Computed values

With GFN1-xTB (tight binding), we obtain for ordered Si2.5Ge0.5N4 [Pm] (-3% biaxial strain in the (001) plane) a CBM effective mass of 0.78 m0.
With PBE, we obtain for Ti3Co3GeSi2 [P-62m] a ΔHf of -0.71 eV/atom.
With MACE-MPA-0 (machine-learned potential), we obtain for NaCrSe2 [R-3m] (+1.5% uniaxial strain along [1-100]) a strain energy of 1.201 meV/atom and a uniaxial stress (tension positive) of 1.204 GPa.
Calculations on ordered ZnSe0.2Te0.8 [Imm2] with TPSS (remark: doubtful: it includes the strain energy of another functional's geometry) yield a ΔHf of -0.45 eV/atom.
Calculations on La2TiBiO6 [R3] with PBEsol yield an atomic volume of 15.7 A^3/atom.
Calculations on Sn3S2Se4 [C2/m] (+0.5% biaxial strain in the (100) plane) with LDA yield a theoretical minimum vertical band gap of 0.529 eV.
With PBE, we obtain for Cd2SSe [P4/mmm] an atomic volume of 22.3 A^3/atom.
Calculations on SnPb3 [P3m1] with PET-OMat-S (machine-learned potential) yield an atomic volume of 41.9 A^3/atom.